Ti3CuAl2 (P2/m); PBEsol (remark: without LO-TO splitting); highest zone-center phonon 355 cm⁻¹
TiV5Cr2 (I4/mmm); HSE06; theoretical band gap 0.00 eV
La3Ba (P4/mmm, tetragonal); vdW-DF-cx; density of states within about 0.2 eV of the Fermi level 1.468 states/eV per atom; mean Fermi velocity 2.948 10⁵ m/s
PdMg3Ca2 (R-3m, rhombohedral); r2SCAN; lattice constant a 5.997 Å; lattice constant c 14.20 Å
Cu3Ag2 (R-3m, rhombohedral), (10-11) face, 9.4 Å thick layer; r2SCAN; work function 4.27 eV
AlIn2Zr (I4/mmm, tetragonal), (100) face, 4.1 Å thick layer; PBEsol; work function 4.01 eV
NiCo4RuFe4 (Pm, monoclinic); PBEsol; density 9.199 g/cm³; mean distance to the nearest neighbour 2.415 Å; lattice constant a 6.229 Å; lattice constant b 2.688 Å; lattice constant c 6.711 Å; β of the conventional cell 96.14 °
Sr2HfS4 (Pbam), (100) surface, 14.6 Å film; rev-vdW-DF2; electron affinity 3.88 eV
sanmartinite (zinc tungstate), Re atom occupying a Zn lattice site (ReZn), 1 in every 4 substituted; r2SCAN; net spin moment of the cell 1.001 μB; largest spin moment on one atom 1.561 μB
FeAs (iron arsenide), (001)-oriented film, around 9 angstroms thick, outermost arsenic swapped out for phosphorus; PBEsol; density of states within about 0.2 eV of the Fermi level 1.070 states/eV per atom; spin polarisation near the Fermi level -58.88 %; largest spin moment on one atom 1.576 μB
Sr2SiO4 (P21/m); HSE06; theoretical band gap 6.15 eV
Ni3Pt2Fe2 (I4/mmm, tetragonal); BEEF-vdW (remark: doubtful: it includes the strain energy of another functional's geometry); formation energy -0.03 eV per atom
TaY3O7 (P-1, triclinic), F atom occupying an O lattice site (FO) (site 4 of 7), 1 in every 28 substituted; PBEsol; net spin moment of the cell 1 μB; largest spin moment on one atom 0.157 μB
BiCuO2 (C2/m, monoclinic), (010) face, 9.0 Å thick layer; r2SCAN; ionization energy 4.15 eV
Al3Cu4 (R-3, rhombohedral); WC; density of states within about 0.4 eV of the Fermi level 0.199 states/eV per atom
Ba4Hf2ZrTiS12 (I4mm); r2SCAN; volume 24.5 Å³ per atom
Al2Ta4CN (P-3m1, trigonal), (11-20) face, 7.5 Å thick layer; r2SCAN; density of states within about 0.2 eV of the Fermi level 0.555 states/eV per atom
Zr6NO2 (Pnnm, orthorhombic), (001) face, 9.7 Å thick layer; r2SCAN; mean distance to the nearest neighbour 2.201 Å; distance between the film's outermost nuclei 8.035 Å; shortest distance between two atoms 2.118 Å
BiSnCuAu (P3m1, trigonal); r2SCAN; lattice constant a 4.386 Å; lattice constant c 5.338 Å; density 10.98 g/cm³; mean distance to the nearest neighbour 2.707 Å; shortest distance between two atoms 2.604 Å
Pd8Al2Sb (C2/m), (100) surface, 6.6 Å film; HSE03; theoretical band gap 0.00 eV
Mg2BeTe2Se (Cm, monoclinic); r²SCAN+D4; hole mass (harmonic mean over directions) 0.506 m_e
Pb7S3Se3Te (Cm), Sn substituting for Pb (site 2 of 7), 1 in 21; r²SCAN-L (remark: doubtful: it includes the strain energy of another functional's geometry); substitution energy 0.58 eV
In3Al2N2P3 (Imm2), (100) surface, 3.8 Å film; PBEsol; electron affinity 4.26 eV
Hg2CdSSe2 (Cmc2_1, orthorhombic), (100) face, 6.4 Å thick layer; vdW-DF2; ionization energy 6.10 eV
Al8IrCu7O16 (C2/m, monoclinic), pair arrangement: intermediate; PBEsol (remark: doubtful); interaction energy of the pair (negative for attraction) -0.154 eV
PdK2Te2 (Immm, orthorhombic); LDA (remark: doubtful: the gap is so narrow that the bands may be inverted); electron effective mass 0.34 electron masses
Zn4Cd2SeTe5 (P3m1, trigonal), neutral Te interstitial (Te_i), 36-site supercell; PBEsol+D3(BJ); theoretical widest gap near the Fermi level 0.396 eV; theoretical gap between filled and empty levels 0.396 eV
Tl2ThLi2S4 (C2/m, monoclinic), Bi atom occupying a S lattice site (BiS) (next to 1 Li), 1 in every 16 substituted; DD-PBE0 (remark: doubtful: the run may have ended in a false, metastable or unconverged electronic or spin state); theoretical widest gap near the Fermi level 1.121 eV; theoretical gap between filled and empty levels 0.000 eV; net spin moment of the cell 0.500 μB; largest spin moment on one atom 0.191 μB
CaZnSbH (R-3m), (11-20) surface, 6.5 Å film; PBEsol; electron affinity 3.60 eV
GaHg2CsSe4 (I222, orthorhombic), (001) face, 13.7 Å thick layer; SevenNet-0 (machine-learned potential); surface energy 0.06 J/m²
NiCs2H4 (I4/mmm, tetragonal), (100) face, 9.1 Å thick layer; HSE06; electron affinity 1.54 eV
Cd2Hg2S3Se (Pm), Cl substituting for Se, 1 in 4; HSE06; substitution energy 0.19 eV